Calculated properties

With TPSS, we obtain for Ga3Al2As5 in I-4m2, no. 119 (uniaxial [100] strain of +3%) a hole effective mass (harmonic mean over directions) of 0.138 m_e, a ΔE vs. the undeformed cell of 6.589 meV/atom and a uniaxial stress (tension positive) of 2.996 GPa.

With PBEsol+D3(BJ), we obtain for C14H14Cl2ZnN2O in P-1, no. 2 (using the C14H14Cl2HgN2O cell parameters) (remark: doubtful) a hole effective mass (harmonic mean over directions) of 2.583 m_e.

Calculations on B1 rubidium fluoride with WC (remark: doubtful) yield a hole effective mass (harmonic mean over directions) of 2.745 m_e.

With LMBJ, we obtain for Sr2AlNbO6 in Fm-3m (+3% biaxial strain in the (001) plane) (remark: doubtful) a hole effective mass (harmonic mean over directions) of 1.425 m_e.

Calculations on monoclinic yttrium oxide (external pressure of 5 GPa) with DFT-PBEsol (remark: doubtful) yield a hole effective mass (harmonic mean over directions) of 1.335 m_e.

Calculations on cubic perovskite sodium tantalate with HISS (remark: doubtful) yield a hole effective mass (harmonic mean over directions) of 1.425 m_e.

Calculations on potassium cyanamide (K2CN2) in C2/m, no. 12 with optB86b-vdW (remark: doubtful) yield a hole effective mass (harmonic mean over directions) of 3.113 m_e.

With MS0, we obtain for SrAg2S2 in P-3m1, no. 164 a hole effective mass (harmonic mean over directions) of 0.470 m_e.